Simulation summary

LDA (VWN) predicts that ordered Cd0.5Hg0.5Te (#31) (remark: doubtful: it includes the strain energy of another functional's geometry) has an excess enthalpy over a mechanical mixture of P42/mnm CdTe and P42/mnm HgTe of 3.946 meV per atom.